First-principles data

Ti3Se (P1), Te substituting for Se, 1 in 8 by DFT (r2SCAN) => substitutional energy 1.32 eV
La6SbTe3S2 (C2/m, #12), Se(S), 1 in every 6 substituted by hybrid DFT (HSE06) (remark: doubtful: it includes the strain energy of another functional's geometry) => substitutional energy 0.21 eV
In4GaP2As3 (C2), Cd substituting for In (next to 3 As and 1 P), 1 in 12 by DFT (r2SCAN) => substitutional energy 1.08 eV
Mg3AuZn2 (P4/mmm, #123), Al(Zn), 1 in every 8 substituted by DFT (LDA) (remark: doubtful: it includes the strain energy of another functional's geometry) => substitutional energy 0.16 eV
La2ZnO4 (P-1), Se substituting for O (site 4 of 4), 1 in 16 by DFT (r2SCAN) => substitutional energy 2.05 eV
Pd9Ag2Sn (P4/mmm, #123), In(Sn), 1 in every 4 substituted by DFT-PBEsol => substitutional energy 0.25 eV
SrAl2Se4 (Cccm, #66), Hg(Al), 1 in every 16 substituted by PBEsol+D3(BJ) (remark: doubtful: it includes the strain energy of another functional's geometry) => substitutional energy 2.90 eV
rhombohedral BaBiO3 (R-3, #148), Mg(Bi) (site 1 of 2), 1 in every 6 substituted by PET-OMat-S+D3(BJ) (machine-learned potential) => substitutional energy -2.18 eV